formula & theory & remark & result \\
\hline
SnO(001)/Ar(100) junction & r2SCAN+rVV10 & - & work per unit area to separate the interface into two free surfaces 0.141 J m⁻²; minimum atom–atom distance between film and substrate 4.40 Å; interface dipole barrier 0.135 eV \\
FePt(001)/Au(100) junction & r2SCAN+rVV10 & - & work per unit area to separate the interface into two free surfaces 3.80 J m⁻²; minimum atom–atom distance between film and substrate 2.57 Å; work function difference (film minus the substrate) -0.382 eV \\
Fd-3m LaMg2(110) on F-43m ZnTe(110) & r2SCAN+rVV10 & this method failed a lab check: work of separation & work per unit area to separate the interface into two free surfaces 1.54 J m⁻² \\
MgAg(110)/HoS(100) junction & r2SCAN+rVV10 & - & work per unit area to separate the interface into two free surfaces 1.13 J m⁻²; minimum atom–atom distance between film and substrate 2.87 Å; work function difference (film minus the substrate) 1.68 eV \\
CsAu(110)/As2S3(010) junction & r2SCAN+rVV10 & - & work per unit area to separate the interface into two free surfaces 0.491 J m⁻²; minimum atom–atom distance between film and substrate 2.89 Å; interface dipole barrier -1.27 eV \\
Fm-3m Al(111) on I4/mmm Li2CN2(101), fit 2 & r2SCAN+rVV10 & this method failed a lab check: work of separation & work per unit area to separate the interface into two free surfaces 0.447 J m⁻² \\
Ni3S2(10-11)/SrTiN2(001) junction & r2SCAN+rVV10 & this method failed a lab check: work of separation & work per unit area to separate the interface into two free surfaces 1.58 J m⁻² \\
Pm-3n Nb3Au(111) on P63/mcm Mn5Ge3(0001) & r2SCAN+rVV10 & - & work per unit area to separate the interface into two free surfaces 3.76 J m⁻²; minimum atom–atom distance between film and substrate 2.45 Å; work function difference (film minus the substrate) 0.172 eV \\
Pt(111)/Na2Se(110) junction, coincidence cell 3 & r2SCAN+rVV10 & this method failed a lab check: work of separation & work per unit area to separate the interface into two free surfaces 1.19 J m⁻² \\
Cu(111)/LaAsTe(101) junction & r2SCAN+rVV10 & this method failed a lab check: work of separation & work per unit area to separate the interface into two free surfaces 1.15 J m⁻² \\
P4/nmm PrOCl(001) on I-42m Cu2ZnGeSe4(001) & r2SCAN+rVV10 & - & work per unit area to separate the interface into two free surfaces 0.423 J m⁻²; minimum atom–atom distance between film and substrate 2.67 Å; interface dipole barrier -0.161 eV \\
Fm-3m Pt(111) on Fddd TiSi2(111), fit 3 & r2SCAN+rVV10 & - & work per unit area to separate the interface into two free surfaces 4.14 J m⁻²; minimum atom–atom distance between film and substrate 2.23 Å; work function difference (film minus the substrate) 1.31 eV \\